1. GdOCl [Pmmn]: r2SCAN+rVV10 density 5.20 g/cm³, energy above competing phases 147 meV/atom, cohesive energy 6.14 eV/atom